First-principles data

r²SCAN run on Zr7C3N4 [C2/m], point defect V_Zr[0] (site 1 of 4), supercell of 42 atoms finished: average DOS within approximately ±0.4 eV of the Fermi level = 0.232 states/eV per atom
GGA-PBEsol run on full-Heusler Fe2ZrSi, point defect V_Zr[0], supercell of 32 atoms (remark: doubtful: the moment doesn't fit the electron count, so bands are partly filled on this k-mesh) finished: total magnetization of the cell = 3.574 Bohr magnetons, highest spin moment of any atom = 0.592 Bohr magnetons
GGA-PBEsol run on Hf2CrSi2 [P4/mbm], W substituting for Cr, 1 in 6 finished: energy of substitution = -0.33 eV
HSE run on Sr2Nb2O7 [C2/m], (110) surface, 11.2 Å film finished: surface formation energy = 0.51 J/m^2
r2SCAN+rVV10 run on LaKSiSe4 [P2_1], point defect Bi_Si, 1-in-4 replacement finished: total magnetization of the cell = 1 Bohr magnetons, highest spin moment of any atom = 0.248 Bohr magnetons
AM05 run on VTiSc2O6 [R3], point defect Vac_Sc[0] (site 2 of 2), supercell of 40 atoms (remark: not the ground state) finished: total magnetization of the cell = 9 Bohr magnetons, highest spin moment of any atom = 1.860 Bohr magnetons
r²SCAN run on AuPt2La2 [P4/mbm] finished: lattice constant a = 7.830 Å, unit cell dimension c = 3.904 Å, crystallographic density Dx = 12.00 g/cm^3, average nearest-neighbor distance = 2.930 Å, min. internuclear distance = 2.867 Å
HISS+SOC run on SnPb4S3Se2 [Imm2] (remark: doubtful: the gap is so narrow that the bands may be inverted) finished: CBM effective mass = 0.07 m₀